Calculated properties

Q: What does r2SCAN meta-GGA give for CsH5P2O6 in C2/c?
A: The number of 2p electrons per oxygen atom in filled states is 5.0 and the VBM-referenced center of mass of the occupied O 2p partial DOS is -2.28 eV.

Task: estimate the r2SCAN meta-GGA result for La3Pt2Zn2Si4 in Immm.
Answer: number of 3d electrons per zinc atom in filled states 9.9, DOS-weighted average of E − EF over occupied Zn 3d states -7.74 eV, number of 3p electrons per silicon atom in filled states 3.2 and DOS-weighted average of E − EF over occupied Si 3p states -2.95 eV

Task: estimate the r²SCAN+rVV10 result for CuAlP2S6 in R3.
Answer: number of 3d electrons per copper atom in filled states 9.7, VBM-referenced center of mass of the occupied Cu 3d partial DOS -1.30 eV, number of 3p electrons per aluminum atom in filled states 1.7, number of 3p electrons per phosphorus atom in filled states 2.9, number of 3p electrons per sulfur atom in filled states 4.5 and VBM-referenced center of mass of the occupied S 3p partial DOS -2.97 eV

Task: estimate the r²SCAN+U result for CrCm2SbO7 in Imma.
Answer: number of 5s electrons per antimony atom in filled states 0.7, VBM-referenced center of mass of the occupied Sb 5s partial DOS -9.61 eV, number of 5p electrons per antimony atom in filled states 1.1, VBM-referenced center of mass of the occupied Sb 5p partial DOS -6.42 eV, number of 2p electrons per oxygen atom in filled states 4.9 and VBM-referenced center of mass of the occupied O 2p partial DOS -4.01 eV

Q: What does r2SCAN meta-GGA give for CuZnGa3 in C2/m?
A: The number of 4p electrons per gallium atom in filled states is 2.2 and the DOS-weighted average of E − EF over occupied Ga 4p states is -3.96 eV.

Q: What does r2SCAN meta-GGA give for LaYAgZn in F-43m?
A: The number of 5d electrons per lanthanum atom in filled states is 2.7, the DOS-weighted average of E − EF over occupied La 5d states is -1.79 eV, the number of 4f electrons per lanthanum atom in filled states is 0.2, the DOS-weighted average of E − EF over occupied La 4f states is -1.27 eV, the number of 4d electrons per yttrium atom in filled states is 2.0 and the DOS-weighted average of E − EF over occupied Y 4d states is -1.69 eV.

Task: estimate the r²SCAN+U+rVV10 result for MoBr2Cl2 in C2/m.
Answer: number of 4d electrons per molybdenum atom in filled states 4.5, number of 4p electrons per bromine atom in filled states 5.2, VBM-referenced center of mass of the occupied Br 4p partial DOS -2.53 eV, number of 3p electrons per chlorine atom in filled states 5.3 and VBM-referenced center of mass of the occupied Cl 3p partial DOS -2.14 eV

Task: estimate the r²SCAN+U result for Zn2FeTa2O8 in C2/c.
Answer: number of 2p electrons per oxygen atom in filled states 5.1 and VBM-referenced center of mass of the occupied O 2p partial DOS -4.30 eV

Q: What does r²SCAN+rVV10 give for CsI5 in Cmcm?
A: The number of 5p electrons per cesium atom in filled states is 6.0, the VBM-referenced center of mass of the occupied Cs 5p partial DOS is -7.80 eV, the number of 5p electrons per iodine atom in filled states is 5.1 and the VBM-referenced center of mass of the occupied I 5p partial DOS is -1.81 eV.

Task: estimate the r²SCAN+rVV10 result for CuAlCOCl4 in P-1.
Answer: number of 3d electrons per copper atom in filled states 9.7, VBM-referenced center of mass of the occupied Cu 3d partial DOS -0.83 eV, number of 3p electrons per aluminum atom in filled states 0.8, VBM-referenced center of mass of the occupied Al 3p partial DOS -3.78 eV, number of 2p electrons per carbon atom in filled states 2.1 and VBM-referenced center of mass of the occupied C 2p partial DOS -5.88 eV

Task: estimate the r²SCAN+rVV10 result for Hg2(H4TeO6)(H6TeO6)·2H2O in P-1.
Answer: number of 5p electrons per tellurium atom in filled states 1.3, VBM-referenced center of mass of the occupied Te 5p partial DOS -6.26 eV, number of 2p electrons per oxygen atom in filled states 5.0 and VBM-referenced center of mass of the occupied O 2p partial DOS -3.26 eV

Q: What does r2SCAN meta-GGA give for Ag5AsO6 in C2/m?
A: The number of 4d electrons per silver atom in filled states is 9.7, the DOS-weighted average of E − EF over occupied Ag 4d states is -2.90 eV, the number of 4s electrons per arsenic atom in filled states is 0.7, the DOS-weighted average of E − EF over occupied As 4s states is -10.10 eV, the number of 4p electrons per arsenic atom in filled states is 1.1 and the DOS-weighted average of E − EF over occupied As 4p states is -6.19 eV.

Task: estimate the r²SCAN+rVV10 result for Ba2LaGaS5 in P-1.
Answer: number of 5p electrons per barium atom in filled states 6.0, VBM-referenced center of mass of the occupied Ba 5p partial DOS -11.77 eV, number of 5d electrons per lanthanum atom in filled states 1.8, number of 4f electrons per lanthanum atom in filled states 0.2, VBM-referenced center of mass of the occupied La 4f partial DOS -0.82 eV and number of 4s electrons per gallium atom in filled states 0.9

Task: estimate the r2SCAN meta-GGA result for Ca2Pt2Zn in C2/c.
Answer: number of 5d electrons per platinum atom in filled states 9.4, DOS-weighted average of E − EF over occupied Pt 5d states -3.17 eV, number of 3d electrons per zinc atom in filled states 10 and DOS-weighted average of E − EF over occupied Zn 3d states -7.25 eV

Q: What does r²SCAN+rVV10 give for C18H8F16I2N4 in P-1?
A: The number of 2p electrons per carbon atom in filled states is 2.3, the VBM-referenced center of mass of the occupied C 2p partial DOS is -5.89 eV, the number of 1s electrons per hydrogen atom in filled states is 0.7, the VBM-referenced center of mass of the occupied H 1s partial DOS is -5.81 eV, the number of 2p electrons per nitrogen atom in filled states is 3.4 and the VBM-referenced center of mass of the occupied N 2p partial DOS is -3.94 eV.

Q: What does r²SCAN+U give for LiTl2CeBr6 in P21/c?
A: The number of 6s electrons per thallium atom in filled states is 2.0, the VBM-referenced center of mass of the occupied Tl 6s partial DOS is -4.11 eV, the number of 6p electrons per thallium atom in filled states is 0.7, the number of 5d electrons per cerium atom in filled states is 1.6, the number of 4f electrons per cerium atom in filled states is 1.2 and the VBM-referenced center of mass of the occupied Ce 4f partial DOS is -0.14 eV.

Task: estimate the r2SCAN meta-GGA result for LaTi2Rh2 in I4/mmm.
Answer: number of 4d electrons per rhodium atom in filled states 8.3 and DOS-weighted average of E − EF over occupied Rh 4d states -3.13 eV

Task: estimate the r²SCAN+rVV10 result for IrTeI in P21/m.
Answer: number of 5p electrons per iodine atom in filled states 5.1 and VBM-referenced center of mass of the occupied I 5p partial DOS -3.88 eV

Task: estimate the r2SCAN meta-GGA result for NbIrIn in P-62m.
Answer: number of 4d electrons per niobium atom in filled states 4.2, DOS-weighted average of E − EF over occupied Nb 4d states -2.68 eV, number of 5d electrons per iridium atom in filled states 7.9, DOS-weighted average of E − EF over occupied Ir 5d states -3.31 eV, number of 5s electrons per indium atom in filled states 1.0 and DOS-weighted average of E − EF over occupied In 5s states -7.19 eV

Q: What does r²SCAN+U give for AgPbPuCl6 in P42nm?
A: The number of 4d electrons per silver atom in filled states is 9.9, the VBM-referenced center of mass of the occupied Ag 4d partial DOS is -1.73 eV, the number of 6s electrons per lead atom in filled states is 2.0, the VBM-referenced center of mass of the occupied Pb 6s partial DOS is -6.65 eV, the number of 6p electrons per lead atom in filled states is 1.2 and the number of 6d electrons per plutonium atom in filled states is 1.7.

Q: What does r2SCAN meta-GGA give for Ru2TiGe in P4/mmm?
A: The number of 4p electrons per germanium atom in filled states is 2.8 and the DOS-weighted average of E − EF over occupied Ge 4p states is -4.96 eV.

Task: estimate the r2SCAN meta-GGA result for V12RhGa3 in Pmmm.
Answer: number of 3d electrons per vanadium atom in filled states 4.0, DOS-weighted average of E − EF over occupied V 3d states -1.57 eV, number of 4d electrons per rhodium atom in filled states 8.2, DOS-weighted average of E − EF over occupied Rh 4d states -3.77 eV, number of 4s electrons per gallium atom in filled states 1.2 and DOS-weighted average of E − EF over occupied Ga 4s states -7.34 eV

Q: What does r2SCAN meta-GGA give for CoNiAl2 in P4/mmm?
A: The number of 3d electrons per cobalt atom in filled states is 8.1, the DOS-weighted average of E − EF over occupied Co 3d states is -1.96 eV, the number of 3d electrons per nickel atom in filled states is 8.9, the DOS-weighted average of E − EF over occupied Ni 3d states is -2.42 eV, the number of 3p electrons per aluminum atom in filled states is 2.4 and the DOS-weighted average of E − EF over occupied Al 3p states is -4.45 eV.

Q: What does r²SCAN+rVV10 give for Au(AsF6)2 in P-1?
A: The number of 5d electrons per gold atom in filled states is 9.2, the VBM-referenced center of mass of the occupied Au 5d partial DOS is -1.77 eV, the number of 4s electrons per arsenic atom in filled states is 0.6, the VBM-referenced center of mass of the occupied As 4s partial DOS is -9.98 eV, the number of 4p electrons per arsenic atom in filled states is 0.9 and the VBM-referenced center of mass of the occupied As 4p partial DOS is -6.12 eV.

Task: estimate the r2SCAN meta-GGA result for La3Cu4Au2 in C2/m.
Answer: number of 5d electrons per gold atom in filled states 9.6 and DOS-weighted average of E − EF over occupied Au 5d states -5.19 eV

Q: What does r2SCAN meta-GGA give for Ca2AgZn6 in Fm-3m?
A: The number of 4d electrons per silver atom in filled states is 9.9, the DOS-weighted average of E − EF over occupied Ag 4d states is -5.27 eV, the number of 3d electrons per zinc atom in filled states is 10 and the DOS-weighted average of E − EF over occupied Zn 3d states is -7.48 eV.

Task: estimate the r2SCAN meta-GGA result for NiRhCu4 in P4/mmm.
Answer: number of 3d electrons per nickel atom in filled states 9.0, DOS-weighted average of E − EF over occupied Ni 3d states -1.43 eV, number of 4d electrons per rhodium atom in filled states 8.4, DOS-weighted average of E − EF over occupied Rh 4d states -2.74 eV, number of 3d electrons per copper atom in filled states 9.8 and DOS-weighted average of E − EF over occupied Cu 3d states -2.88 eV

Q: What does r2SCAN meta-GGA give for La2MnRh4As3 in P-4m2?
A: The number of 5d electrons per lanthanum atom in filled states is 2.2, the DOS-weighted average of E − EF over occupied La 5d states is -2.84 eV, the number of 4f electrons per lanthanum atom in filled states is 0.2, the DOS-weighted average of E − EF over occupied La 4f states is -2.08 eV, the number of 3d electrons per manganese atom in filled states is 5.5 and the DOS-weighted average of E − EF over occupied Mn 3d states is -3.15 eV.

Task: estimate the r2SCAN meta-GGA result for LaMoO5 in P21/c.
Answer: number of 5d electrons per lanthanum atom in filled states 1.0, VBM-referenced center of mass of the occupied La 5d partial DOS -3.91 eV, number of 4f electrons per lanthanum atom in filled states 0.2, VBM-referenced center of mass of the occupied La 4f partial DOS -2.73 eV, number of 4d electrons per molybdenum atom in filled states 3.4 and VBM-referenced center of mass of the occupied Mo 4d partial DOS -5.10 eV

Task: estimate the r2SCAN meta-GGA result for KAgY2F8 in Pmmm.
Answer: number of 3p electrons per potassium atom in filled states 6.0, VBM-referenced center of mass of the occupied K 3p partial DOS -10.94 eV, number of 4d electrons per silver atom in filled states 10, VBM-referenced center of mass of the occupied Ag 4d partial DOS -0.42 eV, number of 4d electrons per yttrium atom in filled states 0.9 and VBM-referenced center of mass of the occupied Y 4d partial DOS -4.34 eV

Q: What does r²SCAN+rVV10 give for C17H10Br2F2N6 in P21/m?
A: The number of 4p electrons per bromine atom in filled states is 5.0, the VBM-referenced center of mass of the occupied Br 4p partial DOS is -2.48 eV, the number of 2p electrons per fluorine atom in filled states is 5.1 and the VBM-referenced center of mass of the occupied F 2p partial DOS is -7.40 eV.

Task: estimate the r²SCAN+U+rVV10 result for MnSb2F8 in C2/m.
Answer: number of 2p electrons per fluorine atom in filled states 5.6 and VBM-referenced center of mass of the occupied F 2p partial DOS -4.44 eV